Calculated properties

Au2 Cu1 Ni1 Sn2 [Immm], pressurized to 4 GPa by GGA-PBEsol -> mean atomic volume 16.8 Å^3/atom
P1 Rh1 [Pnma] by r²SCAN -> mass density 7.981 g/cm^3, average nearest-neighbor distance 2.325 Å, lattice parameter a 5.499 Å, b lattice parameter 3.463 Å, unit cell dimension c 5.850 Å, ⟨dNN⟩ (Rh site, 10-fold coordination) 2.610 Å